FeSbSe (space group No. 14) by r²SCAN → zz component of the Se electric-field-gradient tensor in its principal axis system -9.17 ×10²¹ V/m², asymmetry parameter η of the Se EFG tensor 0.26
Li3TbAs2 (space group No. 164) by r²SCAN → zz component of the As electric-field-gradient tensor in its principal axis system 0.85 ×10²¹ V/m², asymmetry parameter η of the As EFG tensor 0.00, magnitude of the As quadrupole coupling constant 6.38 MHz, highest-frequency As NQR line 3.19 MHz
Tl3Co2Br8 (space group No. 2) by r2SCAN+U+rVV10 → zz component of the Co electric-field-gradient tensor in its principal axis system -1.52 ×10²¹ V/m², asymmetry parameter η of the Co EFG tensor 0.77, magnitude of the Co quadrupole coupling constant 15.4 MHz, highest-frequency Co NQR line 3.10 MHz
Y3AgN (space group Imma) by r²SCAN → zz component of the Ag electric-field-gradient tensor in its principal axis system -4.92 ×10²¹ V/m², asymmetry parameter η of the Ag EFG tensor 0.31, zz component of the N electric-field-gradient tensor in its principal axis system -0.30 ×10²¹ V/m², asymmetry parameter η of the N EFG tensor 0.67, magnitude of the N quadrupole coupling constant 0.150 MHz, highest-frequency N NQR line 0.138 MHz